TiSn2NbS8 in P3m1, #156 by rVV10 => elastic constant C33 41.15 GPa, elastic constant C44 10.34 GPa, ν_VRH 0.253
LaOH in R-3m, #166 by GAM => elastic constant C33 121.5 GPa, elastic constant C44 36.83 GPa, ν_VRH 0.278, longitudinal sound velocity vl (polycrystalline) 5.023 km s⁻¹, transverse elastic wave velocity in the polycrystal 2.787 km s⁻¹, Debye temperature from elastic constants 365.6 K